DFT results

Compound, Space group, System, measured, Theory, Remark, Result
Si9Ge3N16, P1, -, -, PET-OMat-S (machine-learned potential), -, lowest zone-center optical phonon frequency (negative if imaginary) 148.0 cm-1
Ba2ZrTiO6, Amm2, +1% biaxial strain in the (100) plane, -, DFT-PBE, -, lowest zone-center optical phonon frequency (negative if imaginary) 76.87 cm-1
tetragonal NaCuTe (sodium copper telluride), P4/nmm, -, -, DFT-PBE, -, lowest zone-center optical phonon frequency (negative if imaginary) -32.27 cm-1
tetragonal intermetallic CuAl, P4/mmm, -, -, SevenNet-0 (machine-learned potential), doubtful: it relaxed to a cell whose proportions differ from the given one's by over 8%, lowest zone-center optical phonon frequency (negative if imaginary) 211.1 cm-1
tetragonal NbSi2 (niobium disilicide), I4/mmm, lattice parameters set to WSi2 values, -, DFT-PBEsol, -, lowest zone-center optical phonon frequency (negative if imaginary) 310.7 cm-1
half-Heusler yttrium platinum antimonide, -, -, -, DFT-PBEsol, -, lowest zone-center optical phonon frequency (negative if imaginary) 132.6 cm-1
trigonal TaRu3N4 (tantalum ruthenium nitride), P-3m1, -, -, PET-OMat-S (machine-learned potential), -, lowest zone-center optical phonon frequency (negative if imaginary) -170.4 cm-1
Ag2CO3, P21/m, +1.5% biaxial strain in the (100) plane, -, DFT-PBEsol, -, lowest zone-center optical phonon frequency (negative if imaginary) 19.40 cm-1
rhombohedral Mg2AsBr, R3m, -, -, MACE-MPA-0 (machine-learned potential), -, lowest zone-center optical phonon frequency (negative if imaginary) 50.51 cm-1
cubic VNiSi (vanadium nickel silicide), F-43m, -, -, DFT-PBEsol, -, lowest zone-center optical phonon frequency (negative if imaginary) 281.9 cm-1
tetragonal Hf3NbO8 (hafnium niobium oxide), P-4m2, -, -, MACE-MPA-0 (machine-learned potential), -, lowest zone-center optical phonon frequency (negative if imaginary) -40.02 cm-1
orthorhombic In3P2As, Pmm2, -, -, GFN1-xTB (tight binding), -, lowest zone-center optical phonon frequency (negative if imaginary) 33.61 cm-1
hexagonal TaN (tantalum nitride), P6_3/mmc, -, -, PET-OMAD-S (machine-learned potential), -, lowest zone-center optical phonon frequency (negative if imaginary) 92.09 cm-1
trigonal WCrS2Se2, P3m1, "-3% biaxial strain in (0001), no Poisson relaxation", -, PBE+D3(BJ), -, lowest zone-center optical phonon frequency (negative if imaginary) 36.44 cm-1
trigonal ordered Cd0.5Hg0.5S, P3m1, -1% uniaxial strain parallel to [0001], -, Stillinger-Weber (force field), -, lowest zone-center optical phonon frequency (negative if imaginary) 74.67 cm-1
rhombohedral intermetallic Fe4Ni, R-3m, -, -, MEAM (force field), -, lowest zone-center optical phonon frequency (negative if imaginary) 65.66 cm-1
trigonal Hf2Si3C5, P3m1, +3% (11-20) biaxial strain, -, DFT-PBEsol, -, lowest zone-center optical phonon frequency (negative if imaginary) 11.33 cm-1
L12 TaRh3, -, -, -, DFT-PBE, -, lowest zone-center optical phonon frequency (negative if imaginary) 122.2 cm-1
β-GaS, P63/mmc, +0.75% uniaxial strain along [1-100], "unstrained GaS (P63/mmc): refractive index = 2.715 (at 633 nm); unstrained GaS (hexagonal, P63/mmc): electronic permittivity = 5.3 (along c)", PBE+D3(BJ), -, lowest zone-center optical phonon frequency (negative if imaginary) 20.67 cm-1; one-third of the trace of the high-frequency dielectric tensor 6.505; mean long-wavelength refractive index 2.550
wurtzite indium phosphide, -, -, -, GFN1-xTB (tight binding), -, lowest zone-center optical phonon frequency (negative if imaginary) 46.29 cm-1
NbP, I41md, +0.5% biaxial strain in the (001) plane, -, DFT-PBEsol, -, lowest zone-center optical phonon frequency (negative if imaginary) 183.9 cm-1
trigonal ZnGeN2 (zinc germanium nitride), P3m1, "+2.4% [11-20] uniaxial strain, lateral dimensions fixed", -, DFT-PBE, -, lowest zone-center optical phonon frequency (negative if imaginary) 119.3 cm-1
V4CN3, Cmmm, -, -, DFT-PBE, -, lowest zone-center optical phonon frequency (negative if imaginary) 82.81 cm-1
tetragonal CdAlS2F, P4/mmm, -, -, PET-MAD-S 1.6 (machine-learned potential), -, lowest zone-center optical phonon frequency (negative if imaginary) -184.8 cm-1